{"compound": "Ge5O8", "space_group": "P21/c", "method": "DFT-HSE06", "calculated bandgap energy [eV]": 3.4}